We ran transition-state theory on HSE06-D3(BJ)//r2SCAN+rVV10 on the reaction PhPO3H2 → C6H6O3P* + H* (by O-H scission, opening one of the surface's Si-O bonds; PhPO3H2 = phenylphosphonic acid) on amorphous SiO₂ film surface with an areal OH density of 4.1/nm² (1.45 nm² supercell, gas pressure 10 Pa) (remark: r2SCAN+rVV10 missed its lab check on sticking probabilities; one patch of a glass that a learned potential made; the product can fall back, so it assumes a further step that takes 1 s; the slab has a lower form; with estimated vibrations) and found that its log10(r_net / s⁻¹) per site at 150 °C, competing reactions neglected is -6.0, its log10(r_net / s⁻¹) per site at 250 °C, competing reactions neglected is -5.0, its log10(r_net / s⁻¹) per site at 350 °C, competing reactions neglected is -5.7 and its log10(r_net / s⁻¹) per site at 450 °C, competing reactions neglected is -7.1.